Simulation summary

Q: What does PBEsol give for KLaZr2O6 in Pmm2?
A: The average volume per atom is 14 A^3/atom.

Task: estimate the B3LYP result for InSb (indium antimonide).
Answer: computed electronic band gap 0.3 eV
As measured, InSb (F-43m) has a band gap of 0.18 eV (zincblende, 298 K).

Task: estimate the PBEsol result for CuCd2GeO4 in No. 8.
Answer: electronic density of states near the Fermi level (within about 0.2 eV) 0.316 states/eV per atom

Q: What does RPBE give for Hf3PtS8 in R-3m?
A: The computed minimum direct band gap is 0.811 eV.